DFT (PBEsol) run on Ga2AlNP2 [P3m1, #156], (11-20) surface, 5.5 Å thick film finished: EA = 4.76 eV
DFT-LDA run on ScSbSeTe2 [R3m, #160], 2D sheet, thickness 1 layer (remark: doubtful) finished: EA = 4.34 eV
DFT (PBEsol) run on SnSiGe2 [I-42d, #122], (110) surface, film thickness: 6.2 Å, termination: H finished: EA = 3.39 eV
revTPSS run on Sn3Se2Te [P-3m1, #164], (11-20) surface, 4.4 Å thick film finished: EA = 3.59 eV
revPBE run on Mg2CdO3 [C2/m, #12], (100) surface, 6.6 Å thick film finished: EA = 2.61 eV
HSE06@PBE run on trirutile-type MgTa2O6, (001) surface, 4.6 Å thick film finished: EA = 5.05 eV
revPBE run on Hf3ZrS8 [P-3m1, #164], 2D sheet, thickness 1 layer finished: EA = 5.10 eV
DFT (PBE) run on GeTiO4 [Cmmm], (100) surface, 16.2 Å film finished: EA = 6.29 eV
r2SCAN meta-GGA run on Al4TeSeS2, sheet (remark: doubtful) finished: EA = 3.80 eV
DFT-LDA run on AlN [Fm-3m, #225], (110) surface, 5.7 Å thick film finished: EA = 3.95 eV; vs experimental value: AlN (phase not stated): electron affinity = 1.9 eV (clean surface, approximate)
DFT (PBEsol) run on YScAlN3 [P3m1, #156], (11-20) surface, 4.8 Å thick film finished: EA = 2.86 eV
DFT (PBE) run on chalcostibite-type CuSbSe2, (010) surface, 4.0 Å thick film finished: EA = 4.30 eV; vs experimental value: CuSbSe2 (Pnma): electron affinity = 3.84 eV (hydrazine solution-processed film, from valence band edge plus gap)